Simulation summary

| Formula | System | Functional | Remark | sum of Li atomic spin populations [electrons] | sum of Mg atomic spin populations [electrons] | sum of O atomic spin populations [electrons] |
|---|---|---|---|---|---|---|
| periclase (MgO) | lithium-on-magnesium substitution (Li_Mg), net charge +1, S = 1 spin state, roughly Cs-symmetric | DD-PBE0 on HSE06 geometries | HSE06, which gave the structure, may spread the hole too far | -0.01 | -0.05 | 2.06 |